According to r2SCAN+rVV10, a free-standing (110) slab of polar orthorhombic (Pca21) ZrO2 with 8 cation layers (ε_biaxial = +3%, bare slab, polar axis ∥ [001]) (remark: not checked against measurements) has a bulk stress σxx at the same strain (x along the 5.24 Å in-plane cell edge, tension positive) of 11.78 GPa, a bulk stress σyy at the same strain (y in-plane and perpendicular to the 5.24 Å cell edge, tension positive) of 9.80 GPa, a bulk shear stress magnitude τ at the same strain (in-plane, along the 5.24 Å cell edge) of 0.02 GPa, a surface stress along the 5.24 Å cell edge (tensile positive) of -2.41 N/m, an in-plane surface stress normal to the 5.24 Å lattice vector (positive = tensile) of 0.77 N/m and a shear surface stress along the 5.24 Å cell edge (absolute value) of 0.01 N/m.